Computed values

SevenNet-l3i5 (machine-learned potential) predicts that Sr₄Li₄AlSn₃ (space group P3m1) has a transverse sound velocity vt of the polycrystalline aggregate of 1.952 km s⁻¹ and a Debye temperature from elastic wave velocities of 211.2 K.

PET-MAD-S 1.6 (machine-learned potential) predicts that Ga₄As₃N (space group P4̄3m) has a transverse sound velocity vt of the polycrystalline aggregate of 2.863 km s⁻¹ and a Debye temperature from elastic wave velocities of 352.7 K.

Stillinger-Weber (force field) gives Hg₃Zn₃Te₂SSe₃ (space group P31m) a transverse sound velocity vt of the polycrystalline aggregate of 1.831 km s⁻¹ and a Debye temperature from elastic wave velocities of 205.3 K.

PET-OMAD-S (machine-learned potential) predicts that ZnCd₃TeSe₂S (space group Cm) has a transverse sound velocity vt of the polycrystalline aggregate of 1.764 km s⁻¹ and a Debye temperature from elastic wave velocities of 196.7 K.

PET-MAD-S 1.6 (machine-learned potential) predicts that Hf₃Zr₃C₅N (space group P31m) has a transverse sound velocity vt of the polycrystalline aggregate of 3.697 km s⁻¹ and a Debye temperature from elastic wave velocities of 524.2 K.

MACE-MPA-0 (machine-learned potential) gives Zn4TeSe3 (space group P-43m) a transverse sound velocity vt of the polycrystalline aggregate of 2.144 km s⁻¹ and a Debye temperature from elastic wave velocities of 243.2 K.

PET-OMat-S (machine-learned potential) predicts that Hf₃Zr₃N₈ (space group R3̄m) has a transverse sound velocity vt of the polycrystalline aggregate of 2.984 km s⁻¹ and a Debye temperature from elastic wave velocities of 419.1 K.

MACE-MPA-0 (machine-learned potential) gives Mg₂H₄MoWO₁₀ (space group P1) a transverse sound velocity vt of the polycrystalline aggregate of 2.739 km s⁻¹ and a Debye temperature from elastic wave velocities of 391.1 K.

EAM (force field) predicts that Fe₇WNi₂ (space group Amm2) (remark: doubtful: it relaxed to a cell whose proportions differ from the given one's by over 8%) has a transverse sound velocity vt of the polycrystalline aggregate of 2.720 km s⁻¹ and a Debye temperature from elastic wave velocities of 395.2 K.

PET-MAD-S 1.6+D3(BJ) (machine-learned potential) gives Al2B3As5 (space group Cm) a transverse sound velocity vt of the polycrystalline aggregate of 4.019 km s⁻¹ and a Debye temperature from elastic wave velocities of 515.5 K.

SevenNet-0 (machine-learned potential) gives MgCdSn₂O₆ (space group R3) a transverse sound velocity vt of the polycrystalline aggregate of 2.976 km s⁻¹ and a Debye temperature from elastic wave velocities of 427.4 K.

SevenNet-0 (machine-learned potential) predicts that Ti₂TaPd₃SiGe₂ (space group Pm) has a transverse sound velocity vt of the polycrystalline aggregate of 1.810 km s⁻¹ and a Debye temperature from elastic wave velocities of 243.7 K.

SevenNet-0 (machine-learned potential) gives SnSiGeO₆ (space group P1) a transverse sound velocity vt of the polycrystalline aggregate of 2.292 km s⁻¹ and a Debye temperature from elastic wave velocities of 304.2 K.

MACE-MPA-0+D3(BJ) (machine-learned potential) predicts that Lu4SO5 (space group C2) has a transverse sound velocity vt of the polycrystalline aggregate of 2.307 km s⁻¹ and a Debye temperature from elastic wave velocities of 314.0 K.

PET-MAD-S 1.6 (machine-learned potential) gives Sn2PbSiGe4 (space group Pm) a transverse sound velocity vt of the polycrystalline aggregate of 2.254 km s⁻¹ and a Debye temperature from elastic wave velocities of 246.5 K.

MACE-MPA-0 (machine-learned potential) predicts that Cs₂Zn₂B₂As₃PO₁₆ (space group P1) has a transverse sound velocity vt of the polycrystalline aggregate of 1.931 km s⁻¹ and a Debye temperature from elastic wave velocities of 252.3 K.

PBEsol gives Y₃ScIn₄Al₄N₁₂ (space group P3m1) a transverse sound velocity vt of the polycrystalline aggregate of 3.925 km s⁻¹ and a Debye temperature from elastic wave velocities of 577.4 K.

MACE-MPA-0 (machine-learned potential) gives Mg₂CdZn₃O₆ (space group P31m) a transverse sound velocity vt of the polycrystalline aggregate of 2.674 km s⁻¹ and a Debye temperature from elastic wave velocities of 381.5 K.

PET-OMat-S (machine-learned potential) predicts that Ti₃CoPt₂GeSi₂ (space group Amm2) has a transverse sound velocity vt of the polycrystalline aggregate of 2.941 km s⁻¹ and a Debye temperature from elastic wave velocities of 399.7 K.

GFN1-xTB (tight binding) gives CuAu-ordered Ga₂AsP a transverse sound velocity vt of the polycrystalline aggregate of 2.714 km s⁻¹ and a Debye temperature from elastic wave velocities of 315.8 K.

PBE gives ScGaBi₂O₆ (space group R3) a transverse sound velocity vt of the polycrystalline aggregate of 2.317 km s⁻¹ and a Debye temperature from elastic wave velocities of 325.1 K.

PET-OMat-S (machine-learned potential) gives MnFeNi₄Pt₂ (space group I4/mmm) a transverse sound velocity vt of the polycrystalline aggregate of 2.787 km s⁻¹ and a Debye temperature from elastic wave velocities of 397.6 K.

MACE-MPA-0 (machine-learned potential) predicts that KCoNiIn₉ (space group P6̄m2) has a transverse sound velocity vt of the polycrystalline aggregate of 1.638 km s⁻¹ and a Debye temperature from elastic wave velocities of 187.2 K.

MACE-MPA-0+D3(BJ) (machine-learned potential) predicts that Sn3SiO8 (space group Immm) has a transverse sound velocity vt of the polycrystalline aggregate of 3.750 km s⁻¹ and a Debye temperature from elastic wave velocities of 558.0 K.

SevenNet-l3i5+D3(BJ) (machine-learned potential) gives GaAl4As4P (space group I-4) a transverse sound velocity vt of the polycrystalline aggregate of 2.866 km s⁻¹ and a Debye temperature from elastic wave velocities of 340.0 K.

PBE gives Sr₂CaMgC₄O₁₂ (space group Pm) a transverse sound velocity vt of the polycrystalline aggregate of 2.853 km s⁻¹ and a Debye temperature from elastic wave velocities of 414.2 K.

MACE-MPA-0 (machine-learned potential) gives Ni₁₂Ge₂AlSi (space group I4/mmm) a transverse sound velocity vt of the polycrystalline aggregate of 3.100 km s⁻¹ and a Debye temperature from elastic wave velocities of 460.9 K.

PET-OMAD-S (machine-learned potential) gives Cd₈SeSTe₆ (space group Cm) a transverse sound velocity vt of the polycrystalline aggregate of 1.532 km s⁻¹ and a Debye temperature from elastic wave velocities of 161.4 K.

PET-OMat-S (machine-learned potential) gives CoPdPtNi (space group Pm) a transverse sound velocity vt of the polycrystalline aggregate of 2.550 km s⁻¹ and a Debye temperature from elastic wave velocities of 357.2 K.

PET-MAD-S 1.6 (machine-learned potential) gives RuRh₃Al₄ (space group Im3̄m) a transverse sound velocity vt of the polycrystalline aggregate of 3.770 km s⁻¹ and a Debye temperature from elastic wave velocities of 525.9 K.

PET-MAD-S 1.6 (machine-learned potential) predicts that CsRb3F4 (space group Pm-3m) has a transverse sound velocity vt of the polycrystalline aggregate of 1.787 km s⁻¹ and a Debye temperature from elastic wave velocities of 206.8 K.

PBEsol predicts that Hf₃ZrSi₄S₄ (space group I4mm) has a transverse sound velocity vt of the polycrystalline aggregate of 3.587 km s⁻¹ and a Debye temperature from elastic wave velocities of 466.9 K.